optB86b-vdW predicts that a 6-layer MoS₂ film with stacking AbA BcB AbA CaC BcB CaC, lettered from the bottom (bottom-up stacking notation, uppercase anions) (remark: not checked against measurements) has an interplanar spacing across the van der Waals gap between layers 1 and 2 from the bottom of 3.037 Å, an interplanar spacing across the van der Waals gap between layers 2 and 3 from the bottom of 3.036 Å, an interplanar spacing across the van der Waals gap between layers 3 and 4 from the bottom of 3.035 Å, an interplanar spacing across the van der Waals gap between layers 4 and 5 from the bottom of 3.036 Å and an interplanar spacing across the van der Waals gap between layers 5 and 6 from the bottom of 3.038 Å.
r2SCAN+rVV10 gives WS₂, 6 layers, stacking AbA BcB AbA BcB CaC AbA (bottom-up stacking notation, uppercase anions) an interplanar spacing across the van der Waals gap between layers 1 and 2 from the bottom of 3.131 Å, an interplanar spacing across the van der Waals gap between layers 2 and 3 from the bottom of 3.120 Å, an interplanar spacing across the van der Waals gap between layers 3 and 4 from the bottom of 3.118 Å, an interplanar spacing across the van der Waals gap between layers 4 and 5 from the bottom of 3.119 Å and an interplanar spacing across the van der Waals gap between layers 5 and 6 from the bottom of 3.131 Å.